Calculated properties

r2SCAN+rVV10 gives LaPdGa (C2/m, No. 12) an E$_{f}$ of -0.84 eV/atom.

PBEsol gives In$_{3}$AlSb$_{2}$As$_{2}$ (R3m, No. 160) an E$_{f}$ of -0.13 eV/atom.

HSE06 gives Ti4AuGaC2 (P-6m2) an E$_{f}$ of -0.82 eV/atom.

SCAN predicts that PtBiS (P2$_{1}$3, No. 198) has an E$_{f}$ of -0.36 eV/atom.

PBEsol predicts that La$_{3}$GeS$_{2}$ (P$\bar{3}$m1, No. 164) has an E$_{f}$ of -1.75 eV/atom.

LDA gives Nb3Mo2 (I4/mmm) an E$_{f}$ of -0.12 eV/atom.

r2SCAN+D3(BJ) gives HfZrPt2S8 (C2/m) an E$_{f}$ of -1.20 eV/atom.

r²SCAN predicts that SiGe13 (I-4m2) has an E$_{f}$ of 0.00 eV/atom.